Simulation summary

We ran RPA, on RPBE's structures on D022 NbNi3(112) (sites: 1) and found that its E_ads(N) from the RPA is -0.51 eV.

We ran DFT (r2SCAN) on Sr2FeTiO6 [I4/m, No. 87] and found that its volumetric mass density is 5.33 g/cm^3, its decomposition energy (negative if stable) is 35 meV per atom and its cohesive energy E_c is 5.83 eV atom⁻¹.

We ran DFT (r2SCAN) on a neutral missing In atom in ThAg2In [Fm-3m, No. 225] (In-rich) and found that its energy of formation is 2.24 eV.

We ran r²SCAN+D4 on Tb4Y6Te15 [C2/m, No. 12] (remark: 4f moments left out) and found that its magnetic moment per atom is 0.00 Bohr magnetons per atom.

When CaAl2ThO6 [R32, No. 155] is calculated with DFT (r2SCAN), the volumetric mass density is 6.72 g/cm^3, the decomposition energy (negative if stable) is 33 meV per atom and the cohesive energy E_c is 6.77 eV atom⁻¹.

We ran DFT (PBEsol) on Ba16Sr7PtU8O48 [I4/mmm, No. 139] and found that its magnetic moment per atom is 0.00 Bohr magnetons per atom.

We ran hybrid DFT (HSE06) on Ca18Ac9P8NBr36 [P3m1, No. 156] and found that its calculated VBM–CBM gap is 2.88 eV.

We ran DFT (r2SCAN) on the (310) surface of Pb7Hf3O20 [P2/c] and found that its surface energy is 1.18 J m⁻².

When CuAu [I4_1/amd, No. 141] is calculated with DFT (r2SCAN), the modulus of rigidity is 23 GPa and the E-modulus is 66 GPa. Experimentally, CuAu (fcc, Fm-3m) has a Young's modulus of 102.97 GPa (polycrystal).

When FeTh8Ru7Te8 [F-43m, No. 216] is calculated with r²SCAN+rVV10, the maximum atomic magnetic moment μ_max is 0.64 μ_B.

We ran DFT (r2SCAN) on Lu3As5O12(11-20) [R3, No. 146] (another cut) (remark: may be polar) and found that its surface energy is 0.95 J m⁻².

When Ti2BiN [Cmcm, No. 63] is calculated with a learned potential, on a structure that the potential relaxed and DFT didn't, the equilibrium volume V_0 from ML force field relaxation only (no DFT relaxation) is 17.12 Å^3/atom, the ΔE_f with both energy and relaxation from an ML potential instead of DFT is -1.013 eV atom⁻¹ and the machine-learned force field energy above the hull of competing phases (MLFF-optimised geometry, not optimised by DFT) is 28 meV per atom.

We ran r²SCAN+rVV10 on the (11-20) surface of CsAuTe [R-3] and found that its ionisation energy is 3.99 eV.

When Li4Ca2FeSiO8 [P-42m, No. 111] is calculated with r²SCAN+U, the atomic volume is 10.6 Å^3/atom.

We ran r²SCAN+rVV10 on SbO(SO4)F [P2_1/c, No. 14] and found that its ΔE_f is -1.51 eV atom⁻¹.

When Ba3Pt7Ag8 [P-62m, No. 189] is calculated with DFT (r2SCAN), the magnetic moment per atom is 0.00 Bohr magnetons per atom.

When Ta2MnCo5B2 [P4/mbm, No. 127] is calculated with DFT (r2SCAN), the maximum atomic magnetic moment μ_max is 3.30 μ_B, the spontaneous magnetization is 0.85 T, the modulus of the electron spin polarization P(E_F) is 78 % and the magnetic energy difference ΔE = E_other − E_FM (lowest-energy other order) is 38 meV per magnetic atom.

When CrTi17O36 [Cm, No. 8] is calculated with r²SCAN+U, the ΔE_f is -3.22 eV atom⁻¹.

When Ru2GaGe(111) [P4/mmm, No. 123] (sites: 2) is calculated with RPA, on RPBE's structures, the ΔE_ads of CO at the RPA level is -1.62 eV.

When Zn3As2S2 [I4_1/amd, No. 141] is calculated with r²SCAN+rVV10, the modulus of rigidity is 29 GPa and the E-modulus is 76 GPa.

We ran DFT (r2SCAN) on K3Ga3As4O12 [I-43d, No. 220] and found that its volumetric mass density is 3.24 g/cm^3, its decomposition energy (negative if stable) is -1 meV per atom and its cohesive energy E_c is 4.36 eV atom⁻¹.

We ran G0W0 from r²SCAN on BaP2N4 [P6322] and found that its calculated E_g^G₀W₀ is 4.65 eV.

We ran HSE06+D3 on TlBi5B10O24 [P-1, No. 2] and found that its atomic volume is 11.5 Å^3/atom.

When the (001) surface of BaMgPF [P4/nmm] is calculated with DFT (r2SCAN) (remark: may be polar), the surface energy is 0.87 J m⁻².